Calculated properties

At the rev-vdW-DF2 level, BH adsorbed on the Ir(211) surface shows a smallest bond length between B of the adsorbate and Ir of the surface of 2.22 angstrom and an intramolecular B–H bond length of the adsorbed species of 1.21 angstrom.